Computed values

(100)-oriented ordered In0.8Ga0.2P0.4As0.6 surface (C2), 4.7 Å film / r2SCAN / computed band-gap energy 0.00 eV
K2CaBr4, slab cut parallel to the (100) plane, about 12 Å thick (on the ordered crystal's own axes), with I for the outermost Br / LDA / computed band-gap energy 3.72 eV
(010)-oriented YPtAg surface (Cmcm), 19.0 Å film / r²SCAN+SOC / computed band-gap energy 0.00 eV
BaYb2NiO5 (Immm) / HSE06 (remark: 4f levels left out) / computed band-gap energy 3.34 eV
(001)-oriented monoclinic Na3ScF6 surface, 4.1 Å film / r2SCAN / computed band-gap energy 6.75 eV
Rb2K2CdP2 (R-3m) / HSE06 / computed band-gap energy 1.30 eV
(100)-oriented MoRh4Pt4 surface (I4/mmm), 16.3 Å film / LDA / computed band-gap energy 0.00 eV
InRhF6 (C2/m), sheet, 2 layers / HSE06+D3 / computed band-gap energy 3.99 eV